Computed values

| formula | symmetry | system | functional | density of states N(E) averaged over approximately EF ± 0.4 eV [states/eV per atom] |
|---|---|---|---|---|
| Ni₅GeSi | P4/mmm | Sn_Ge defect, 1 in 4 | optB88-vdW | 0.438 |